First-principles data

HCN* dissociation to CN* + H* at the (0001) surface of ruthenium
functional: harmonic transition-state theory on optB88-vdW//rev-vdW-DF2
remark: the same calculation in rev-vdW-DF2 missed its lab check on barriers
decadic logarithm of the forward rate coefficient in s⁻¹ at 200 °C: 6.8
decadic logarithm of the forward rate coefficient in s⁻¹ at 300 °C: 8.1
decadic logarithm of the forward rate coefficient in s⁻¹ at 400 °C: 8.9
log10(k_rev/s⁻¹) at 300 °C, per site at unit coverages: 5.8
log₁₀ of the surface reaction probability per collision from the gas phase at 300 °C: 0.0

non-crystalline In-Ga oxide of metal composition In:Ga = 1:1, O atom (neighbours Ga at 1.84 Å (which has 4 O), In at 2.05 Å (3 O), In at 2.19 Å (5 O); 1.9 Å from the defect) at an O vacancy holding one H (charge 0; as H on metal; the missing O was bonded to 3 In and 1 Ga; nearest metals In at 1.6 Å, Ga at 2.2 Å, In at 2.3 Å, In at 3.3 Å and Ga at 3.6 Å)
functional: LAK on r2SCAN geometries
remark: a learned potential made the glass; this form is never the stable one in HSE06
s-channel spin population in the atom's projector augmented-wave sphere: 0.004 electrons
p-projected spin density integrated over the atomic PAW sphere: 0.075 electrons

amorphous indium gallium zinc oxide with an atomic ratio of In:Ga:Zn = 1:3:2, O atom (bonded to 1 In, 1 Ga and 2 Zn; 2.94 Å from the defect) at interstitial H (charge -1; as H on metal; nearest metals Zn at 1.6 Å, Ga at 2.2 Å, Zn at 2.7 Å, Ga at 2.9 Å and In at 3.0 Å)
functional: r2SCAN
remark: not checked against measurements; a learned potential made the glass; usually not the lowest form at this charge; without the cell's charged background, about 0.2 eV higher per unit of positive charge; with the core hole its sign may differ
initial-state O 1s core-level shift (CLS) from the mean O binding energy in the defect-free film: -0.30 eV
O 1s BE shift (initial state only, same atom, defective minus pristine): -0.23 eV

diamond cubic Si (space group Fd-3m), Zn-C pair (Zn_Si–C_Si), defect charge -1, Cs symmetry, near-C3v geometry
functional: r2SCAN
C–Si separation averaged over 3 neighbours of the defect's carbon atom (64-site supercell, single-k-point sampling): 1.955 angstrom
total spin magnetic moment: 1 μB

AlCl3 adsorbed on fluorinated α-Al2O3(0001), with 5.1 terminal F and 5.1 bridging F per nm², coverage 0.73 per nm², intact
functional: r2SCAN+rVV10
remark: not checked against measurements; counts from the monomer, though the vapour can be largely dimers
E_ads (negative for stable adsorption): -1.60 eV

CH2CHCH2/CoSi2(110), Co/Si-terminated surface, surface cell area 1.21 nm²
functional: RPBE//rev-vdW-DF2
remark: not checked against measurements
mean formation energy per adsorbate at 0.8 per nm², against CH4(g) and H2(g): 3.19 eV
mean formation energy per adsorbate at 1.6 per nm², against CH4(g) and H2(g): 3.20 eV
mean formation energy per adsorbate at 2.5 per nm², against CH4(g) and H2(g): 3.31 eV
mean formation energy per adsorbate at 3.3 per nm², against CH4(g) and H2(g): 3.36 eV
mean formation energy per adsorbate at 4.9 per nm², against CH4(g) and H2(g): 3.96 eV
mean formation energy per adsorbate at 6.6 per nm², against CH4(g) and H2(g): 4.22 eV

gas-phase dissociative ionization e⁻ + Me2SO → CH3SO + CH3⁺ + 2 e⁻, parent molecule: dimethyl sulfoxide
functional: B2GP-PLYP-D3(BJ)//ωB97X-D3(BJ)
remark: not checked against measurements
thermochemical threshold Eth(0 K): 11.93 eV

substitutional Hf at the Mo site 0.6 Å below the Si-terminated Mo3Si(110) surface
functional: rev-vdW-DF2
remark: this method missed its lab check on pure metals
substitution energy E_sub (Hf on the Mo site, elemental solid reference states): -1.12 eV
impurity segregation energy, E(this site) − E(same site type 4.1 Å deep): -0.97 eV

near-interface O vacancy with 2 N substituting for 2 adjacent O in model 2 of a-SiO2 on a-InGaZnO4, in the amorphous InGaZnO4, 2.3 Å away from interface 1
functional: r2SCAN
remark: one site in one model; a metastable level in HSE06; the glass itself may hold the carrier; the defect moves or rebonds away from this site; includes a wider rearrangement of the stack; the same calculation in HSE06 missed its lab check
E(+1/0) − EV, with EV of amorphous InGaZnO4: 0.75 eV

orthorhombic ordered Hf0.5Zr0.5O2 (space group Cmmm), Zn replacing Hf
functional: r2SCAN
remark: this charge state isn't settled
shortest Zn–O separation, defect charge +1: 1.92 angstrom
magnitude of the Zn displacement from its lattice site for defect charge +1: 0.43 angstrom
shortest Zn–O separation, defect charge -1: 2.09 angstrom
magnitude of the Zn displacement from its lattice site for defect charge -1: 0.09 angstrom

amorphous indium gallium zinc oxide with an atomic ratio of In:Ga:Zn = 10:1:1, O atom (bonded to 4 In; 3.34 Å from the defect) at interstitial H (charge -1; as H on metal; nearest metals In at 1.8 Å, In at 2.1 Å, In at 2.8 Å, In at 2.8 Å and In at 2.8 Å)
functional: HSE06 on r2SCAN geometries
remark: such values missed their lab check; a learned potential made the glass; usually not the lowest form at this charge
¹⁷O NMR quadrupolar coupling parameter C_Q: 1.01 MHz

aqueous-phase water attack that breaks the Si-O bond of the Si oxynitride model cluster Si(NH2)3-OSiH3, 3 further explicit waters, in pure water, a second alternative to the lowest path found, associative path
functional: ωB97M-V/C-PCM//B3LYP-D4
remark: this method missed its lab check
maximum Gibbs energy rise from the reactants or any minimum to a later transition state at 25 °C: 88.2 kJ mol⁻¹

HfO2 (space group Pca21), vacancy of O, on the O site with 4 Hf neighbours at a mean 2.18 Å, net spin 1 μB at charge -1 and 0 μB at charge -2
functional: r2SCAN + one-dimensional multiphonon theory with HSE06 coupling
remark: such values missed their lab check badly, and real capture can be far faster
electron-capture cross section of the -1 charge state at room temperature, direct multiphonon process: 2.3e-18 cm²

structurally rearranged OH-functionalized amorphous InGaZnO4 surface following OH-to-Cl ligand exchange at 3.4 nm⁻², 1.16 nm² surface cell
functional: r2SCAN+rVV10
remark: a rebuilt layer, which a real surface needn't reach; one patch of a glass that a learned potential made
average Bader charge, before surface modification, on surface Ga atoms that receive 1 added Cl: 1.92 e
mean Bader charge of surface Ga bonded to 1 added Cl, after modification: 1.86 e
dbb(Ga–O), mean over intact back bonds, before modification, surface Ga bonded to 1 added Cl: 1.877 angstrom
mean bond distance from surface Ga carrying 1 added Cl to its back-bonded O neighbors, intact bonds, after modification: 1.851 angstrom

SiI4 on clean anatase TiO2(101), 0.86 intact molecules per nm²
functional: r2SCAN+rVV10
remark: at best metastable, as a reacted form is lower in r2SCAN+rVV10
deformation energy of the surface: 1.62 eV
distortion energy of the adsorbate, E_dist,ads: 2.20 eV
interaction energy between the deformed adsorbate and the deformed surface: -4.95 eV
E_ads,nl (nonlocal dispersion part of the adsorption energy): -0.71 eV
adsorption ΔZPE: 0.02 eV
highest harmonic wavenumber of the adsorbate: 732 cm-1

gas-phase electron-impact dissociative ionization e + GeHI3 → GeI3⁺ + H + 2e
functional: PBE0-D3(BJ)//ωB97X-D3(BJ)
remark: not checked against measurements
thermochemical threshold Eth(0 K): 10.43 eV